| compound | space group | system | method | remark | result |
|---|---|---|---|---|---|
| trigonal Ge₄S₅Te₃ | P3m1, trigonal | - | rev-vdW-DF2 | - | ΔH_f -0.15 eV per atom |
| monoclinic Pb₃Sb₂O₈ | C2/m, monoclinic | - | DD-PBE0 | - | theoretical lowest direct band-gap energy E_dir 3.475 eV |
| Ba3SnO4 | Amm2 | - | hybrid DFT (HSE06) | - | photon energy at which the absorption coefficient reaches 10 μm⁻¹ 3.557 eV; reflectance (589 nm) 13.26 %; refractive index at 589 nm 2.146; 589 nm extinction coefficient 0.000; refractive index at 193 nm 2.000; 193 nm extinction coefficient 0.707 |
| NaCo3O2F6 | P21/c | - | PBE+U | - | maximum local spin moment 3.140 μ_B |
| monoclinic Sn₆S₂PoTe₃ | C2/m, monoclinic | +2.25% uniaxial strain along [010] | DFT (PBEsol) | - | V/N 29.0 Å³/atom |
| triclinic C₂₈H₁₄I₂N₄ | P1̄, triclinic | - | HSE06+D3(BJ) | - | theoretical energy gap 0.25 eV |
| Co9AgCu2 | P-1 | -0.5% biaxial strain in the (001) plane | DFT (r2SCAN) | - | total magnetic moment per atom 1.40 μB/atom |
| Mn4PAs3 | Pm | +3.6% uniaxial strain along [001] | hybrid DFT (HSE06) | - | theoretical energy gap 0.00 eV |
| monoclinic Tl₂ScYSe₄ | P2/m, monoclinic | - | DFT (r2SCAN) | - | a-axis length 7.046 Å; lattice parameter b 4.069 Å; unit cell dimension c 8.074 Å; ρ_calc 6.435 g/cc; mean nearest-neighbor separation 2.907 Å; interaxial angle β in the conventional cell 106.9 deg |
| trigonal Ga₂In₂PSb₃ | P3m1, trigonal | - | LAK | - | V/N 31.6 Å³/atom |
| tetragonal CoW₆Ta | P4/mmm, tetragonal | - | rev-vdW-DF2 | - | mean density of states in a window of roughly ±0.2 eV centred on E_F 0.728 states/eV per atom; spin polarization near E_F -17.85 %; maximum local spin moment 1.188 μ_B |
| VNbO4 | Cmm2 | spins parallel | hybrid DFT (HSE06) | - | maximum local spin moment 1.798 μ_B |
| cubic Mo₅Cr₃ | Im3̄m, cubic | - | SevenNet-l3i5 (machine-learned potential) | without LO-TO splitting | maximum zone-center phonon frequency (no LO-TO splitting) 239 cm^-1 |
| tetragonal VTa₂O₆ | P4₂/mnm, tetragonal | +2% biaxial strain in the (100) plane | DFT (r2SCAN) | not the ground state | maximum local spin moment 2.478 μ_B; ΔE vs. the undeformed cell 7.657 meV per atom; half-trace of the in-plane stress tensor (compression negative) 5.431 GPa |
| monoclinic Au₂Ag₅ | C2/m, monoclinic | -1% biaxial strain in the (100) plane | PET-OMAD-S (machine-learned potential) | - | ΔE vs. the undeformed cell 1.671 meV per atom; half-trace of the in-plane stress tensor (compression negative) -1.624 GPa |
| rhombohedral MnB₂GeO₆ | R3̄, rhombohedral | spins alternating (0001) planes | DFT (r2SCAN) | - | ρ_calc 4.444 g/cc; mean nearest-neighbor separation 1.511 Å |
| orthorhombic MnCu₂AgSe₄ | Ama2, orthorhombic | - | OFR2 | - | total magnetic moment per atom 0.29 μB/atom |
| orthorhombic RbTe | Pbam, orthorhombic | +0.8% uniaxial strain along [100] | DFT (PBEsol) | - | distance from Rb to its farthest first-shell neighbor 3.915 Å; average lateral strain -0.164 % |
| tetragonal Pb₅S₂SeTe₂ | I4mm, tetragonal | - | hybrid DFT (HSE06) | - | reflectance (589 nm) 47.73 %; refractive index at 589 nm 5.024; 589 nm extinction coefficient 1.468; refractive index at 193 nm 1.105; 193 nm extinction coefficient 1.677 |
| rhombohedral Al₂SeS | R3m, rhombohedral | - | r2SCAN+rVV10 | - | theoretical lowest direct band-gap energy E_dir 2.813 eV |
| NiRhAl2 | Fm-3m | - | PET-OMat-S (machine-learned potential) | - | lowest q = 0 optical phonon frequency ν_opt (minus sign if imaginary) 164.3 cm^-1 |
| HfSn4S8Se2 | C2/m | - | HSE06+D3(BJ) | - | theoretical lowest direct band-gap energy E_dir 1.816 eV |
| monoclinic Sn₄CoPd₂ | C2/m, monoclinic | - | WC | - | mean density of states in a window of roughly ±0.2 eV centred on E_F 0.486 states/eV per atom |
| monoclinic Co₈Pt₃Fe | P2/m, monoclinic | - | PET-OMat-S (machine-learned potential) | - | K_0 135 GPa |